{"formula": "GaAlMn8Ti2", "sg": "P-4m2", "xc": "PET-OMat-S (machine-learned potential)", "energy of mixing ΔE_mix (reference states: TiMn4Al and TiMn4Ga, both in space group F-43m) [meV atom⁻¹]": -0.643}